DFT results

PBEsol run on a single Cu adatom at a B step (with a triangular microfacet), with Bi in every second site of its edge, of Cu(111) (remark: the same calculation in r2SCAN+rVV10 missed its lab check on barriers; the adatom is metastable, as it's lower once it enters or rearranges the surface; it may sink or react before it hops; the added element's arrangement is assumed) finished: barrier for descending the step by a hop, from its upper edge = 0.914 eV, Ehrlich-Schwoebel barrier by a hop (descent saddle less terrace saddle) = 0.849 eV
B2GP-PLYP-D3(BJ)//ωB97X-D3(BJ) run on gaseous Ni(dmae)2, name: bis(2-dimethylaminoethoxo)nickel finished: electronic energy of the triplet relative to the singlet = 0.22 eV
LAK on r2SCAN geometries run on amorphous indium gallium zinc oxide with an atomic ratio of In:Ga:Zn = 1:2:1, O vacancy holding one H (charge 0; as H on metal; the missing O was bonded to 1 In and 2 Ga; nearest metals Ga at 1.8 Å, Ga at 2.3 Å, Ga at 3.1 Å, In at 3.4 Å and Ga at 3.5 Å) (remark: not checked against measurements; a learned potential made the glass; this form is never the stable one in HSE06) finished: standard deviation of the whole ESR pattern from In, Ga and H hyperfine splittings = 165.8 mT, standard deviation of the whole ESR pattern from In, Ga and H hyperfine splittings (without the nucleus that adds most) = 4.9 mT, participation ratio of the spin (as a share of a cell of about 170 atoms) = 0.019
transition-state theory with Eckart tunneling on PBE0-D3(BJ)//ωB97X-D3(BJ) run on the gas-phase abstraction Co(EtCp)2 + H → Co(cyclo[C(CH2CH2)CHCHCHCH])(EtCp) + H2 (remark: not checked against measurements) finished: log10 of the rate constant in cm³ molecule⁻¹ s⁻¹ (100 °C, high-pressure limit) = -14.4, log10 of the rate constant in cm³ molecule⁻¹ s⁻¹ (200 °C, high-pressure limit) = -13.6, log10 of the rate constant in cm³ molecule⁻¹ s⁻¹ (300 °C, high-pressure limit) = -13.1, log10 of the rate constant in cm³ molecule⁻¹ s⁻¹ (400 °C, high-pressure limit) = -12.7
PBEsol run on pristine Si(100) in the p(2×2) asymmetric-dimer structure, band of the N-C stretch of CH3 bonded to N (mixed with the C-C stretch of CH3 bonded to C; the lower in wavenumber of 2 such; 3 modes per cell) at the reacting site after the step Hf(NEtMe)4 → Hf(NEtMe)3* + NEtMe*, cell area 1.2 nm² (remark: the product may have lower forms) finished: harmonic wavenumber (intensity-weighted mean) = 983 cm-1
PBEsol ΔSCF on r2SCAN+rVV10 geometries run on α-cristobalite SiO2(101) with 4.9 single silanols per nm², C atom (bonded to 3 H and C; one of 2 alike) of intact adsorbed GaMe2(OiPr), coverage 0.61 per nm² (remark: not checked against measurements) finished: core-level C 1s binding-energy shift (relative to C bonded to 3 H and C in gaseous GaMe2(OiPr), a mean over 2 such atoms) = -0.14 eV
PBEsol run on rutile TiO2 with 1 Lu for Ti and 1 Ta for Ti in 16 formula units, lowest arrangement found, stress-free, space group Cm, the ideal rutile cell's axes a ≤ b, single domain at 0 K and fixed strain (remark: the same calculation in r2SCAN+rVV10 missed its lab check; the rutile cell can't hold a distortion that may lower it; functionals disagree on how polar it is; undoped rutile TiO2 comes out much too soft) finished: mean static permittivity = 248, static permittivity along a = 261, static permittivity along b = 261, static permittivity along c = 222
r2SCAN run on wurtzite GaN, migration of the molybdenum interstitial, path: the lowest for long-range travel within one plane, charge +2 (remark: a rival form or path lies close; the supercell may bias an open shell's anisotropy; not checked against measurements) finished: lowest principal value of the saddle's elastic dipole less the ground state's orientation average (positive if it expands the crystal) = 0.7 eV, middle principal value of the saddle's elastic dipole less the ground state's orientation average (positive if it expands the crystal) = 3.1 eV, highest principal value of the saddle's elastic dipole less the ground state's orientation average (positive if it expands the crystal) = 14.0 eV